First-principles data

Within HSE06, CsSO3Cl [P21/c] is found to have a calculated smallest valence-to-conduction band separation at the same k-point of 6.23 eV and a bandgap calculated with spin–orbit coupling (SOC) of 6.23 eV.

K2Pb2TeS2 [C2/m] was studied in r2SCAN+rVV10, where its calculated smallest valence-to-conduction band separation at the same k-point equals 0.99 eV and its bandgap calculated with spin–orbit coupling (SOC) equals 0.65 eV.

ammonium pentaborate tetrahydrate (NH4B5O6(OH)4·2H2O) [Aea2] was studied in HSE06, where its calculated smallest valence-to-conduction band separation at the same k-point equals 7.53 eV and its bandgap calculated with spin–orbit coupling (SOC) equals 7.53 eV.

BaCoS2 [P21/m] was studied in HSE06, where its calculated smallest valence-to-conduction band separation at the same k-point equals 2.23 eV.